With r2SCAN meta-GGA, we obtain for ilmenite-type MnNiO3 (space group R-3) (+1.5% uniaxial strain along [1-100]) (remark: not the ground state) a magnetic moment of 1.00 μB per atom. Experimentally, unstrained MnNiO3 (R-3) has a saturation moment per atom of 0.152 μB (0 K).